methylated amorphous SiO2 (a model of SiOCH), with 2.8 Si-CH3 and 1.4 OH per nm², dicobalt hexacarbonyl tert-butylacetylene adsorbed on a full inhibitor layer of (dimethylamino)trimethylsilane (bound by SiMe3(NMe2) + H* → SiC3H9* + C2H7N; 0.7 per nm²), 1.45 nm² cell, gas at 10 Pa by transition-state theory on rev-vdW-DF2//r²SCAN+rVV10 (remark: not checked against measurements; one patch of a glass that a learned potential made; the slab may have a lower form; with estimated vibrations) -> common logarithm of the fraction of sites occupied by the intact molecule at equilibrium at 250 °C, disregarding reactions -9.8
TiN (100), bare, tricarbonyl(trimethylenemethane)ruthenium adsorbed on a full inhibitor layer of (dimethylamino)dimethyl(octyl)silane (bound by SiMe2(nOct)(NMe2) → SiC12H28N* + ½ H2; 1.1 per nm²), A = 1.78 nm², P = 10 Pa by transition-state theory on optB88-vdW//r²SCAN+rVV10 (remark: not checked against measurements; with estimated vibrations) -> common logarithm of the fraction of sites occupied by the intact molecule at equilibrium at 250 °C, disregarding reactions -8.0
clean Ru(0001) surface, H2O adsorbed on a full inhibitor layer of butanoic acid (bound by nPrCOOH → C4H7O2* + ½ H2; 6.3 per nm²), A = 1.57 nm², P = 10 Pa by transition-state theory on rev-vdW-DF2//r²SCAN+rVV10 (remark: r2SCAN+rVV10 missed its lab check on layers' densities and losses; includes a rearrangement of the surface) -> common logarithm of the fraction of sites occupied by the intact molecule at equilibrium at 250 °C, disregarding reactions -5.9
amorphous HfO₂ surface with an OH density of 6.7 nm⁻², MoCl5 adsorbed on a full inhibitor layer of acetylacetone (enol) (bound by Hacac + OH* → C5H7O2* + H2O; 3.3 per nm²), A = 1.19 nm², P = 10 Pa by transition-state theory on r²SCAN+rVV10 (remark: not checked against measurements; an electron may have moved between the precursor and the surface; one patch of a glass that a learned potential made; the adsorbed precursor is ionized, so this holds only at about one per cell; with estimated vibrations) -> common logarithm of the fraction of sites occupied by the intact molecule at equilibrium at 400 °C, disregarding reactions -6.2
clean Cu(111) surface, (cyclopentadienyl)tris(dimethylamido)hafnium adsorbed on a full inhibitor layer of butanoic acid (bound by nPrCOOH → C4H7O2* + ½ H2; 6.1 per nm²), less one molecule per cell,, A = 1.48 nm², P = 10 Pa by transition-state theory on rev-vdW-DF2//r²SCAN+rVV10 (remark: not checked against measurements; with estimated vibrations) -> common logarithm of the fraction of sites occupied by the intact molecule at equilibrium at 250 °C, disregarding reactions -11.1
clean W(110) surface, HfCl4 adsorbed on a full inhibitor layer of aniline (bound by aniline → C6H6N* + ½ H2; 2.7 per nm²), A = 1.48 nm², P = 10 Pa by transition-state theory on r²SCAN+rVV10 (remark: not checked against measurements; with estimated vibrations) -> common logarithm of the fraction of sites occupied by the intact molecule at equilibrium at 250 °C, disregarding reactions -7.4